Simulation summary

formula & space group & method & result \\
\hline
MgHfCo$_{4}$ & F$\bar{4}$3m & r²SCAN & interband ε$_{2}$ at 3 eV 16; interband ε$_{2}$ at 5 eV 8.2 \\
ordered Y$_{2}$AgIn$_{0.5}$Al$_{0.5}$ & R$\bar{3}$m & r²SCAN & interband ε$_{2}$ at 3 eV 10; interband ε$_{2}$ at 5 eV 3.6 \\
Ba$_{3}$La$_{3}$ScTe$_{8}$ & R$\bar{3}$m & r²SCAN+rVV10 & interband ε$_{2}$ at 0.5 eV 5.4; interband ε$_{2}$ at 0.75 eV 1.9; interband ε$_{2}$ at 1 eV 0.50; interband ε$_{2}$ at 1.25 eV 0.50; interband ε$_{2}$ at 1.5 eV 1.3; interband ε$_{2}$ at 2 eV 0.81 \\
BaMg2Ga6 & Immm & r²SCAN & interband ε$_{2}$ at 3 eV 18; interband ε$_{2}$ at 5 eV 4.9 \\
Ag$_{3}$Au$_{2}$Zn & Cmmm & r²SCAN & interband ε$_{2}$ at 3 eV 4.1; interband ε$_{2}$ at 5 eV 4.3 \\
hexagonal erbium disilicide & - & r²SCAN & interband ε$_{2}$ at 0.5 eV 24; interband ε$_{2}$ at 0.75 eV 24; interband ε$_{2}$ at 1 eV 32; interband ε$_{2}$ at 1.25 eV 37; interband ε$_{2}$ at 1.5 eV 41; interband ε$_{2}$ at 2 eV 24 \\
NiPt$_{3}$Ge$_{4}$ & Pm & r²SCAN & interband ε$_{2}$ at 0.5 eV 63; interband ε$_{2}$ at 0.75 eV 34; interband ε$_{2}$ at 1 eV 21; interband ε$_{2}$ at 1.25 eV 20; interband ε$_{2}$ at 1.5 eV 22; interband ε$_{2}$ at 2 eV 22 \\
HfTiMnRu & F-43m & r²SCAN & interband ε$_{2}$ at 3 eV 20; interband ε$_{2}$ at 5 eV 14 \\
PdAgZn6 & P-6m2 & r²SCAN & interband ε$_{2}$ at 3 eV 17; interband ε$_{2}$ at 5 eV 4.1 \\
NbCo$_{4}$Ir & F$\bar{4}$3m & r²SCAN & interband ε$_{2}$ at 0.5 eV 110; interband ε$_{2}$ at 0.75 eV 85; interband ε$_{2}$ at 1 eV 63; interband ε$_{2}$ at 1.25 eV 40; interband ε$_{2}$ at 1.5 eV 37; interband ε$_{2}$ at 2 eV 25 \\
LaNi$_{5}$Si$_{2}$ & Immm & r²SCAN & interband ε$_{2}$ at 0.5 eV 79; interband ε$_{2}$ at 0.75 eV 54; interband ε$_{2}$ at 1 eV 43; interband ε$_{2}$ at 1.25 eV 35; interband ε$_{2}$ at 1.5 eV 28; interband ε$_{2}$ at 2 eV 17 \\
Ca$_{6}$Pt$_{2}$Au & Immm & r²SCAN & interband ε$_{2}$ at 0.5 eV 14; interband ε$_{2}$ at 0.75 eV 19; interband ε$_{2}$ at 1 eV 26; interband ε$_{2}$ at 1.25 eV 29; interband ε$_{2}$ at 1.5 eV 28; interband ε$_{2}$ at 2 eV 16 \\
VNi2Ru & I-4m2 & r²SCAN & interband ε$_{2}$ at 3 eV 28; interband ε$_{2}$ at 5 eV 7.2 \\
Sc$_{2}$MgCoC & P4/mmm & r²SCAN & interband ε$_{2}$ at 0.5 eV 39; interband ε$_{2}$ at 0.75 eV 50; interband ε$_{2}$ at 1 eV 28; interband ε$_{2}$ at 1.25 eV 21; interband ε$_{2}$ at 1.5 eV 17; interband ε$_{2}$ at 2 eV 17 \\
Sr$_{2}$AgGaN & P2$_{1}$/m & r²SCAN & interband ε$_{2}$ at 3 eV 6.2; interband ε$_{2}$ at 5 eV 4.3 \\
LaPt2In3 & P6/mmm & r²SCAN & interband ε$_{2}$ at 3 eV 12; interband ε$_{2}$ at 5 eV 7.8 \\